trigonal Ga<sub>3</sub>InTe<sub>2</sub>Se<sub>2</sub> (P3m1, No. 156)
functional: r2SCAN+D3(BJ)-ATM
electron band mass: 0.13 mₑ

tetragonal ZrHfPb<sub>2</sub>O<sub>6</sub> (P4/mmm, No. 123)
functional: AM05
remark: doubtful
harmonic mean of the directional hole effective masses: 1.610 mₑ